Computed values

crystal  case  functional  lattice constant a [Å]  lattice constant c [Å]  density [g/cm³]  mean distance to the nearest neighbour [Å]
L10 AuNi  NM calculation  PBE  3.062  3.059  14.81  2.651